First-principles data

Mo2Nb2SSe7 [P3m1], Te on the Se site (Te_Se) (site 5 of 7), 1 in every 21 substituted
functional: MACE-MPA-0 (machine-learned potential)
remark: doubtful: it includes the strain energy of another functional's geometry
substitution energy: 0.5 eV

Pt2GeSi [Pmc21], neutral Si-on-Ge antisite, 32-atom cell, from the pure elements
functional: MACE-MPA-0 (machine-learned potential)
formation energy: -0.5 eV

CuHfInO4 [Imma]
functional: rSCAN
remark: doubtful: it includes the strain energy of another functional's geometry
formation energy: -2.3 eV/atom

Cu2MoRu3 [P-6m2], Au on the Ru site (Au_Ru) (next to 3 Cu, 3 Mo and 6 Ru), x_Au = 16.7%
functional: LDA
density of states within about 0.4 eV of the Fermi level: 0.936 states/eV per atom